Relaxed structures from a DFT study of the aqueous cleavage of the Si-Si bond of Si(OH)3-SiH2CH3 (a cluster model of carbon-doped silicon) by F⁻; 3 further explicit waters

They can include metastable forms and fragments. Learned potentials proposed many of the starting structures.

The reactants' complex (1 C, 1 F, 14 H, 6 O and 2 Si atoms, charge -1, singlet), relaxed in B3LYP-D4 in a continuum of water:
24
pbc="F F F"
C 2.988 0.53 -2.02
Si 3.046 0.336 -0.152
Si 0.901 -0.052 0.693
O 0.243 -1.431 0.059
O 0.991 -0.281 2.326
O -0.041 1.241 0.306
F -2.404 1.081 1.274
O -1.553 -0.268 3.314
O -3.515 -0.31 -0.586
O -1.413 -1.176 -2.064
H 3.995 0.686 -2.439
H 2.36 1.393 -2.295
H 2.554 -0.37 -2.485
H 3.934 -0.806 0.215
H 3.641 1.553 0.472
H -0.314 -1.339 -0.759
H 0.111 -0.34 2.785
H -0.985 1.23 0.655
H -1.962 -1.146 3.291
H -1.962 0.232 2.55
H -3.121 0.254 0.143
H -4.151 0.263 -1.039
H -2.212 -0.82 -1.592
H -1.128 -0.46 -2.653

The products' complex (1 C, 1 F, 14 H, 6 O and 2 Si atoms, charge -1, singlet), relaxed in B3LYP-D4 in a continuum of water:
24
pbc="F F F"
C -2.04 0.231 -1.013
Si -1.365 1.952 -0.749
Si 1.715 -1.194 -0.567
O 1.347 -0.57 -2.057
O 1.664 -0.157 0.617
O 0.815 -2.553 -0.414
F 3.227 -1.789 -0.76
O 2.567 2.309 0.247
O -0.191 -0.195 2.451
O -1.19 -2.493 1.418
H -3.02 0.123 -0.52
H -1.361 -0.523 -0.591
H -2.166 0.022 -2.087
H -0.067 2.146 -1.449
H -2.312 2.977 -1.267
H 1.503 0.378 -2.175
H 2.219 1.378 0.378
H 0.07 -2.555 0.242
H 1.962 2.703 -0.398
H -1.15 2.228 0.697
H 0.529 -0.141 1.741
H -0.755 0.577 2.298
H -1.083 -3.196 2.076
H -0.916 -1.657 1.882

An intermediate (1 C, 1 F, 14 H, 6 O and 2 Si atoms, charge -1, singlet), relaxed in B3LYP-D4 in a continuum of water:
24
pbc="F F F"
C 1.602 -1.651 -2.648
Si 1.979 -1.787 -0.807
Si 0.529 -0.585 0.602
O -0.368 0.228 -0.682
O -0.888 -1.323 1.19
O 0.943 0.942 1.218
F 1.43 -1.324 1.977
O -2.834 0.517 2.048
O -1.109 2.746 1.717
O -1.503 2.638 -1.047
H 1.673 -0.602 -2.978
H 0.578 -2.001 -2.857
H 2.3 -2.252 -3.253
H 1.981 -3.235 -0.43
H 3.386 -1.328 -0.577
H -0.779 -0.385 -1.306
H -0.709 -1.901 1.947
H 1.513 0.87 1.997
H -2.312 1.348 1.996
H -2.201 -0.165 1.73
H -0.338 2.138 1.624
H -1.358 2.903 0.779
H -1.098 1.734 -0.934
H -2.421 2.471 -1.306

An intermediate (1 C, 1 F, 14 H, 6 O and 2 Si atoms, charge -1, singlet), relaxed in B3LYP-D4 in a continuum of water:
24
pbc="F F F"
C 2.227 -0.094 -0.75
Si 1.554 -1.507 0.376
Si -1.855 0.848 0.892
O -0.959 2.12 0.439
O -1.816 0.704 2.506
O -1.491 -0.533 0.107
F -3.391 1.16 0.494
O -0.245 2.255 -2.135
O -0.421 -1.483 3.163
O -1.235 -0.248 -2.664
H 2.14 0.876 -0.232
H 1.616 -0.023 -1.666
H 3.279 -0.221 -1.057
H 2.652 -1.62 1.428
H 1.909 -2.753 -0.427
H -0.691 2.207 -0.52
H -1.32 -0.083 2.866
H -0.565 -0.95 0.328
H -0.543 1.36 -2.437
H 0.723 2.218 -2.173
H 0.083 -1.561 2.306
H 0.262 -1.345 3.838
H -0.557 -0.869 -2.971
H -1.355 -0.459 -1.71
